DFT results

Crystal; Symmetry; Case; Functional; net μ_spin per cell [Bohr magnetons]; Largest single-site spin moment (m_max) [Bohr magnetons]
Mg2SiO4; P-3m1, trigonal; Na at the Mg position (site 1 of 2), 12.5% Na doping; DFT-r2SCAN; 1; 0.133